First-principles data

OH-terminated α-cristobalite SiO<sub>2</sub>(101) with 4.9 single Si-OH groups per nm², band of the Si-O stretch of OH bonded to Si (mixed with the bend of OH bonded to Si; motion of the slab's own bonds; 5 modes per cell) at the reacting site before the step O-H* + Hf(OEt)4 → O-Hf(OEt)3* + EtOH, 1.6 nm² cell | r2SCAN+rVV10 | mean length of the bonds involved in the stretch 1.630 angstrom | bond-projected interatomic force constant in Cartesian coordinates 26.4 eV/Å² | contribution of the assigned motion to the band 51 %
α-Al2O3 (R-3c), vanadium (V, which isn't a vacancy) on Al's site, charge 0, spin 1, about C3 symmetry, nucleus: O with 3 Al at 1.84 to 1.97 Å and 1 V at 1.95 Å, 1.95 Å from the atom with the most spin, mean of 3 alike | PBEsol on HSE06 geometries | a<sub>iso</sub>(¹⁷O) 3.87 MHz | A<sub>dip</sub>(¹⁷O) (A∥ = A<sub>iso</sub> + 2A_dip) -1.54 MHz | electric quadrupole interaction constant eQV_zz/h of O-17 1.85 MHz | integrated spin magnetization in the atom's Voronoi volume 0.038 electrons
Ru(0001) with no preadsorbed species, band of the Ru-C stretch of C bonded to O and Ru (2 modes per cell) at the reacting site after the step W(CO)5* → W(CO)4* + CO* (earlier: W(CO)6 dissociates at its bond to CO), 1.0 nm² cell | r2SCAN+rVV10 (remark: not checked against measurements; the product may have lower forms) | infrared intensity per cell for polarization perpendicular to the surface 3.1 km/mol
clean Si(001)-(2×1) apart from the reaction site, reaction CH3* + H* → CH4(g) (recombinative desorption) at facing atoms of two dimer rows (Ge-CH3 and Ge-H), 2.36 nm² cell | r2SCAN+rVV10 (remark: not checked against measurements; a bare dimer is flat rather than buckled in some state; a state with two lone dangling bonds may have a lower, spin-polarized form; its electronic state is in doubt) | ΔE<sub>rxn</sub> (adsorbed products, before desorption) 1.14 eV
divanadium nitride (V<sub>2</sub>N) (P-31m, #162), zirconium diffusing by the vacancy mechanism, on V's site, paired with a vacancy of V | RPBE on r2SCAN geometries (remark: not checked against measurements) | solute–vacancy binding energy (positive = attractive) 0.27 eV
the gas-phase dissociation PtCl2(PMe3)⁻ → PtCl(PMe3) + Cl⁻ | ωB97M-V//ωB97X-D3(BJ) (remark: not checked against measurements; includes a large, rough spin-orbit shift) | energy change on dissociation at 0 K 1.42 eV
SiO<sub>2</sub> model cluster Si(OH)<sub>3</sub>-OSi(OH)<sub>3</sub> at the second transition state of its silicon–oxygen bond scission by H<sub>3</sub>PO<sub>4</sub> in aqueous medium, no further explicit waters, etchant at 1 mol/L, associative path; at this point: Si-O breaks | B3LYP-D4/C-PCM (remark: the vibrations don't confirm a saddle) | Si–O(leaving group) distance 2.080 angstrom
CH<sub>2</sub>CO* → CH<sub>2</sub>* + CO* on Ir(100) | harmonic transition-state theory on optB88-vdW//rev-vdW-DF2 (remark: the same calculation in rev-vdW-DF2 missed its lab check on barriers) | log10 of the forward rate coefficient in s⁻¹ at 200 °C 8.9 | log10 of the forward rate coefficient in s⁻¹ at 300 °C 9.9 | log10 of the forward rate coefficient in s⁻¹ at 400 °C 10.5 | log10 of the site-normalized backward rate constant in s⁻¹ at unit coverages, 300 °C 1.6 | log10 of the reactive uptake coefficient per gas-surface collision at T = 300 °C 0.0
ditungsten nitride (W<sub>2</sub>N) (I4<sub>1</sub>/amd, #141), freestanding 0.79 nm thick membrane with (001) surface orientation, made, 12 atomic layers, both faces W-terminated and cut 0.14 Å above the next N layer, 300 K, current along the less conductive in-plane <100> axis | PBEsol + non-self-consistent spin-orbit coupling on rescaled r2SCAN geometries (remark: not checked against measurements) | G<sub>ball</sub>/W 4.14 G₀/nm | area-specific ballistic conductance G<sub>bal</sub>/A 0.410 ×10¹⁵ S/m² | ballistic conductance per unit area relative to bulk 0.460 | CRTA conductivity divided by the bulk value at identical τ 0.350
pair of neutral Hf and Tl atoms in vacuum, lowest electronic state found, positive if the Tl end is positive | scalar-relativistic r2SCAN | electric dipole moment at an internuclear distance of 0.45 Å -1.90 D | electric dipole moment at an internuclear distance of 0.5 Å -2.41 D | electric dipole moment at an internuclear distance of 0.6 Å -3.80 D | electric dipole moment at an internuclear distance of 0.7 Å -6.05 D | electric dipole moment at an internuclear distance of 0.8 Å -4.93 D | electric dipole moment at an internuclear distance of 0.9 Å -4.67 D
reaction 7 AlH3(N(CH3)3)(g) + 4 Ti(CH3)Cl3(g) → Al3Ti(s) + 3 TiCl4(g) + 4 AlH2(CH3)(g) + 7 N(CH3)3(g) + 13/2 H2(g) | ωB97M-V with measured sublimation enthalpies and rev-vdW-DF2's formation energy of the solid (remark: this method missed its lab check) | ΔH<sub>rxn</sub>(298 K) 2.52 eV
β-phase Si<sub>3</sub>N<sub>4</sub> (0001) surface functionalized with OH at 6.0 groups/nm² and NH at 6.0 groups/nm², etch step (*N)SiF3 + HF(g) + H2O(g) → *NH + H2O(g) + SiF4(g) (HF breaking the last Si-N back bond, with H2O as the proton's relay; once the site has reacted with 2 HF), 1.50 nm² cell | r2SCAN+rVV10 (remark: not checked against measurements; the adsorbed state has already changed a bond; the reference surface relaxed to a lower form; the surface is metastable, as it has a lower form) | energy change on co-adsorbing the two unreacted molecules (negative means bound) -1.32 eV
[Ge(H<sub>2</sub>PO<sub>4</sub>)(H<sub>2</sub>O)<sub>3</sub>]+ in water, seesaw, singlet, ligand bound by 1 phosphoryl O, protonated at phosphoryl O ×2; ligand, in any protonation state: phosphate | ωB97M-V/SMD//B3LYP-D4 with no outer waters | IAO charge on Ge 1.01 e | IAO fragment charge of the H<sub>2</sub>PO<sub>4</sub> ligand -0.57 e | IAO charge per coordinated H2O (avg.) 0.19 e | most positive IAO partial charge among the hydrogen atoms 0.448 e
substitutional Ru on the Al site at the Σ5(210)[001] symmetric tilt grain boundary of CsCl-type NiAl, 1.36 solute atoms per nm² | LAK + Landauer transport (remark: the same calculation in r2SCAN missed its lab check on pure metals' clean boundaries; may not be converged) | solute-induced increase in specific grain boundary resistance 0.16 fΩ m² | RA 1.01 fΩ m² | average electron reflection coefficient 50.6 % | conductance per area from the Landauer formula 0.5006 ×10¹⁵ S/m²
adsorbate-free GaAs(110), band of the Ga-O stretch of O bonded to Ga and Mo (mixed with the skeletal bend at Mo bonded to As, Cl and two O; skeletal bend at Ga bonded to three As and O; one mode per cell) at the reacting site after the step MoO2Cl2 → MoO2Cl* + Cl*, 1.4 nm² cell | GGA-PBEsol (remark: the product may have lower forms) | harm. freq. 316 1/cm
beta-gallium oxide, substitutional technetium on the gallium site, charge +2, spin 1, on the Ga site with 6 O at a mean 2.00 Å, about C1 symmetry, nucleus: Ga with 6 O at 1.91 to 2.16 Å, 3.14 Å from the atom with the most spin | DD-PBE0 on HSE06 geometries (remark: the isotropic part lacks core polarization) | A<sub>iso</sub>(⁶⁹Ga) 41.5 MHz | ⁶⁹Ga anisotropic hyperfine parameter b (A∥ = a + 2b) 1.88 MHz